DFT results

At the DFT-r2SCAN level, TiZrB4 in P6/mmm, hexagonal shows a L* of 79, a CIELAB a* of -1, a CIELAB b* of 5 and a CIELAB chroma C* of 5.
According to r²SCAN+rVV10, C10H18O2 in P21, monoclinic has a mean atoms-in-molecules (AIM) charge on C of 0.15 e, a mean atoms-in-molecules (AIM) charge on H of 0.05 e and a mean atoms-in-molecules (AIM) charge on O of -1.19 e.